First-principles data

Calculations on diamond cubic Si (111) (12.6 Å film, hydrogen-capped) with HSE06@PBE yield a computed E_gap of 1.60 eV. Measurements on bulk Si (Fd-3m) find a band gap of 1.17 eV (indirect).
Calculations on ZnGeN2 (010) [#14] (15.9 Å film) with GGA-PBEsol yield an IP of 5.91 eV.
Calculations on a vanadium atom occupying a titanium lattice site in Ti2CGe MAX phase [#194] (1 in 16) with PET-OMAD-S (machine-learned potential) yield a substitution energy E_sub of 0.67 eV.
Calculations on a sulfur atom occupying a nitrogen lattice site (site 1 of 2) in beta-Si3N4 [#176] (1 in 16) with GGA-PBEsol yield an a-axis length of 7.745 Å, a c of 2.957 Å, a ⟨d⟩ from the doped site to its 3 NNs of 2.143 Å and a change in cell volume per atom of 4.734 %.
With PET-OMat-S (machine-learned potential), we obtain for W3AlMo2N6 [#8] an atomic volume of 10.0 Å^3/atom.
Calculations on a neutral Ga vacancy in AlCu2GaO4 [P-3m1] (32-atom cell) with GGA-PBEsol yield a net spin magnetic moment per cell of 3 μ_B and a max. atomic spin moment ms of 0.232 μ_B.
With PBEsol+U, we obtain for a film with its surfaces parallel to the (10-10) planes of Ti2O (about 10 Å thick, with Ag for the outermost Ti) a workfunction of 3.72 eV.
With GGA-PBEsol, we obtain for In6SbAs5 [#157] an atomic volume of 29.2 Å^3/atom.